| Crystal | Case | Functional | Remark | Result |
|---|---|---|---|---|
| methylated amorphous SiO2 as a model for SiOCH, with 2.8 Si–CH3 nm⁻² and 1.4 OH nm⁻² | reaction tBuCOOH → O2CtBu* + H* (by O-H scission, opening one of the surface's Si-O bonds; tBuCOOH = pivalic acid), simulation cell cross-section 1.45 nm² | r2SCAN+rVV10 | one patch of a glass that a learned potential made; the slab may have a lower form | length of the new H-O bond in the product 0.98 Å; length of the new O-Si bond in the product 1.67 Å |
| amorphous Al2O3 with 7.2 OH/nm² | reaction PhSH → SPh* + H* (by S-H scission; PhSH = benzenethiol), simulation cell cross-section 1.11 nm² | r2SCAN+rVV10 | one patch of a glass that a learned potential made; the slab has a lower form | length of the new H-O bond in the product 0.98 Å; length of the new S-Al bond in the product 2.28 Å |